{"formula": "*MoO₂Br₂ → *MoO₂Br + *Br on Mo(110) predosed with oxygen to 10.7 atoms nm⁻²", "case": "supercell area of 1.12 nm²", "xc": "harmonic transition-state theory on RPBE//rev-vdW-DF2", "remark": "the layer rearranges into a higher form than its reference, and a lower one may exist; it may split as it lands; the layer has a lower arrangement that the search missed; the barrier may be too high, as the path starts above the reactants' lowest state", "log10 of the rate constant of the forward reaction in s⁻¹ at 200 °C": 5.9, "log10 of the rate constant of the forward reaction in s⁻¹ at 300 °C": 7.1, "log10 of the rate constant of the forward reaction in s⁻¹ at 400 °C": 8.0}
{"formula": "the reaction SiH3F* → SiH2F* + H* on Si-terminated C49-TiSi2(021) (axes a < c < b)", "xc": "harmonic transition-state theory on optB88-vdW//rev-vdW-DF2", "remark": "the same calculation in rev-vdW-DF2 missed its lab check on barriers", "log10 of the rate constant of the forward reaction in s⁻¹ at 200 °C": 10.9, "log10 of the rate constant of the forward reaction in s⁻¹ at 300 °C": 11.2, "log10 of the rate constant of the forward reaction in s⁻¹ at 400 °C": 11.4, "log10 of the reverse rate constant in s⁻¹ at 300 °C, per site at unit coverages": 4.0, "log10 γ at 300 °C, γ = reaction probability per gas-surface collision": -1.7}
{"formula": "CH₃C(C)(CH₃)NH₂(ads) → CH₃C(CH₃)NH₂(ads) + C(ads) on Rh(111)", "xc": "harmonic transition-state theory on r2SCAN+rVV10//rev-vdW-DF2", "remark": "the same calculation in rev-vdW-DF2 missed its lab check on barriers; the barrier may be too low, as DFT didn't follow the whole path; the slab's lower magnetic state isn't used", "log10 of the rate constant of the forward reaction in s⁻¹ at 200 °C": 1.9, "log10 of the rate constant of the forward reaction in s⁻¹ at 300 °C": 4.1, "log10 of the rate constant of the forward reaction in s⁻¹ at 400 °C": 5.6, "log10 of the reverse rate constant in s⁻¹ at 300 °C, per site at unit coverages": 4.9}
{"formula": "reaction SiH2I2* → SiH2I* + I* on Si-terminated ZrSi2(021) (axes c < a < b)", "xc": "harmonic transition-state theory on rev-vdW-DF2", "remark": "this method missed its lab check on barriers", "log10 of the rate constant of the forward reaction in s⁻¹ at 200 °C": 12.1, "log10 of the rate constant of the forward reaction in s⁻¹ at 300 °C": 12.1, "log10 of the rate constant of the forward reaction in s⁻¹ at 400 °C": 12.0, "log10 of the reverse rate constant in s⁻¹ at 300 °C, per site at unit coverages": -3.1, "log10 γ at 300 °C, γ = reaction probability per gas-surface collision": 0.0}
{"formula": "scission of chemisorbed Ti(NH) into adsorbed Ti and adsorbed NH on N/Ti-terminated TiN(100)", "xc": "harmonic transition-state theory on r2SCAN+rVV10//rev-vdW-DF2", "remark": "the same calculation in rev-vdW-DF2 missed its lab check on barriers", "log10 of the rate constant of the forward reaction in s⁻¹ at 200 °C": -11.3, "log10 of the rate constant of the forward reaction in s⁻¹ at 300 °C": -7.2, "log10 of the rate constant of the forward reaction in s⁻¹ at 400 °C": -4.3, "log10 of the reverse rate constant in s⁻¹ at 300 °C, per site at unit coverages": 12.1}
{"formula": "elementary step Mo(NH₂)I₄* → Mo(NH₂)I₃* + I* on β-Mo₂N(001) (Mo/N termination)", "xc": "harmonic transition-state theory on optB88-vdW//rev-vdW-DF2", "remark": "the same calculation in rev-vdW-DF2 missed its lab check on barriers; no saddle, as the path falls straight to the products", "log10 of the rate constant of the forward reaction in s⁻¹ at 200 °C": 13.0, "log10 of the rate constant of the forward reaction in s⁻¹ at 300 °C": 13.1, "log10 of the rate constant of the forward reaction in s⁻¹ at 400 °C": 13.0}
{"formula": "the reaction cyclo[C(CHCH)CH(O)CHCHCHCH]* + O* → cyclo[C(CHC)CH(O)CHCHCHCH]* + OH* on Ru(10-11)", "xc": "harmonic transition-state theory on r2SCAN+rVV10//rev-vdW-DF2", "remark": "the same calculation in rev-vdW-DF2 missed its lab check on barriers", "lg(k_f/s⁻¹) at 200 °C, site-normalised, unit coverages": -0.1, "lg(k_f/s⁻¹) at 300 °C, site-normalised, unit coverages": 2.1, "lg(k_f/s⁻¹) at 400 °C, site-normalised, unit coverages": 3.7, "log10 of the reverse rate constant in s⁻¹ at 300 °C, per site at unit coverages": 2.8}
{"formula": "the reaction CH3CH2C* → CH3CHC* + H* on Ir(111)", "xc": "harmonic transition-state theory on r2SCAN+rVV10//rev-vdW-DF2", "remark": "the same calculation in rev-vdW-DF2 missed its lab check on barriers", "log10 of the rate constant of the forward reaction in s⁻¹ at 200 °C": 6.4, "log10 of the rate constant of the forward reaction in s⁻¹ at 300 °C": 7.5, "log10 of the rate constant of the forward reaction in s⁻¹ at 400 °C": 8.3, "log10 of the reverse rate constant in s⁻¹ at 300 °C, per site at unit coverages": 6.4}
{"formula": "the reaction MoO2Cl2* → MoO2Cl* + Cl* on Si-terminated tetragonal MoSi2(112) precovered with 4.8 Cl per nm²", "case": "1.24 nm² cell", "xc": "harmonic transition-state theory on rev-vdW-DF2", "remark": "this method missed its lab check on clean surfaces' barriers; the surface itself rearranges; the layer rearranges into a higher form than its reference, and a lower one may exist; may be too fast, as any rise to the separated fragments isn't counted", "log10 of the rate constant of the forward reaction in s⁻¹ at 200 °C": 10.9, "log10 of the rate constant of the forward reaction in s⁻¹ at 300 °C": 11.2, "log10 of the rate constant of the forward reaction in s⁻¹ at 400 °C": 11.4, "log10 γ (reaction probability per gas-phase collision with the surface, no blocking by the layer, 300 °C)": 0.0}
{"formula": "the reaction Ni(Cp)* → Ni* + (Cp)* on Ni(111)", "xc": "harmonic transition-state theory on rev-vdW-DF2", "remark": "this method missed its lab check on barriers", "log10 of the rate constant of the forward reaction in s⁻¹ at 200 °C": 8.2, "log10 of the rate constant of the forward reaction in s⁻¹ at 300 °C": 8.8, "log10 of the rate constant of the forward reaction in s⁻¹ at 400 °C": 9.2, "log10 of the reverse rate constant in s⁻¹ at 300 °C, per site at unit coverages": 10.0}
{"formula": "Si₃H₈(a) → SiH₃SiH₂SiH₂(a) + H(a) on the Si-terminated (101̄2) face of NbSi₂", "xc": "harmonic transition-state theory on RPBE//rev-vdW-DF2", "remark": "it probably has a faster way to split", "log10 of the rate constant of the forward reaction in s⁻¹ at 200 °C": 12.9, "log10 of the rate constant of the forward reaction in s⁻¹ at 300 °C": 12.9, "log10 of the rate constant of the forward reaction in s⁻¹ at 400 °C": 12.9, "log10 of the reverse rate constant in s⁻¹ at 300 °C, per site at unit coverages": 6.5, "log10 γ at 300 °C, γ = reaction probability per gas-surface collision": -4.6}
{"formula": "dissociation AlH(acac)* → AlH* + acac* on the Al/Ni-terminated NiAl(110) surface", "case": "acac: acetylacetonate", "xc": "harmonic transition-state theory on r2SCAN+rVV10//rev-vdW-DF2", "remark": "the same calculation in rev-vdW-DF2 missed its lab check on barriers", "log10 of the rate constant of the forward reaction in s⁻¹ at 200 °C": -4.2, "log10 of the rate constant of the forward reaction in s⁻¹ at 300 °C": -1.1, "log10 of the rate constant of the forward reaction in s⁻¹ at 400 °C": 1.1, "log10 of the reverse rate constant in s⁻¹ at 300 °C, per site at unit coverages": 9.5}
{"formula": "bond-breaking step that turns adsorbed CHCHCHC into adsorbed CCHCHC plus hydrogen adatom on Al/Ir-terminated IrAl(110)", "xc": "harmonic transition-state theory on rev-vdW-DF2", "remark": "this method missed its lab check on barriers", "log10 of the rate constant of the forward reaction in s⁻¹ at 200 °C": 10.6, "log10 of the rate constant of the forward reaction in s⁻¹ at 300 °C": 11.0, "log10 of the rate constant of the forward reaction in s⁻¹ at 400 °C": 11.3, "log10 of the reverse rate constant in s⁻¹ at 300 °C, per site at unit coverages": 7.0}
{"formula": "SiF₃CH₃* -> SiF₂CH₃* + F* on RhSi(011) with the MnP structure, Si-terminated, in the b < a < c setting", "xc": "harmonic transition-state theory on RPBE//rev-vdW-DF2", "remark": "the reactant is unbound in this method, so this means little", "log10 of the rate constant of the forward reaction in s⁻¹ at 200 °C": 0.3, "log10 of the rate constant of the forward reaction in s⁻¹ at 300 °C": 2.3, "log10 of the rate constant of the forward reaction in s⁻¹ at 400 °C": 3.8}
{"formula": "breakdown of OCHNCHC(O)O already adsorbed on copper (111) into CHNCHO* and CO₂*", "xc": "harmonic transition-state theory on RPBE//rev-vdW-DF2", "log10 of the rate constant of the forward reaction in s⁻¹ at 200 °C": 7.6, "log10 of the rate constant of the forward reaction in s⁻¹ at 300 °C": 8.8, "log10 of the rate constant of the forward reaction in s⁻¹ at 400 °C": 9.7, "log10 of the reverse rate constant in s⁻¹ at 300 °C, per site at unit coverages": 3.5}
{"formula": "MoCl₃(a) → MoCl₂(a) + Cl(a) on the Si-terminated (110) face of Mo₃Si", "xc": "harmonic transition-state theory on RPBE//rev-vdW-DF2", "remark": "no saddle was found on the path", "log10 of the rate constant of the forward reaction in s⁻¹ at 200 °C": 11.2, "log10 of the rate constant of the forward reaction in s⁻¹ at 300 °C": 11.6, "log10 of the rate constant of the forward reaction in s⁻¹ at 400 °C": 12.0, "log10 of the reverse rate constant in s⁻¹ at 300 °C, per site at unit coverages": 11.1}